First-principles data

r2SCAN, against HSE06's band edges run on BiLaO4 [C2/c, monoclinic], selenium interstitial (Se_i) finished: donor ionisation energy (EC − ED) = 0.56 eV, EA − EV = 2.41 eV, distance of the deepest charge transition level from the closer band edge = 1.01 eV
r2SCAN, against HSE06's band edges run on CdAg2SiS4 [I-42m, tetragonal], palladium at the silver position (PdAg) finished: donor ionisation energy (EC − ED) = 1.51 eV, distance of the deepest charge transition level from the closer band edge = 0.60 eV, EA − EV = 1.50 eV, classical capture barrier = 0.92 eV, acceptor-related emission peak energy = 1.14 eV
r2SCAN, against HSE06's band edges run on VCu3S4 [P-43m, cubic], nickel at the copper position (Ni_Cu) finished: donor ionisation energy (EC − ED) = 1.62 eV, EA − EV = 1.25 eV, distance of the deepest charge transition level from the closer band edge = 0.79 eV, acceptor-related emission peak energy = 1.19 eV, classical capture barrier = 5.68 eV
r2SCAN, against HSE06's band edges run on Zn3CdS4 [P-43m, cubic], nickel interstitial (Ni_i) finished: donor ionisation energy (EC − ED) = 1.20 eV, distance of the deepest charge transition level from the closer band edge = 1.20 eV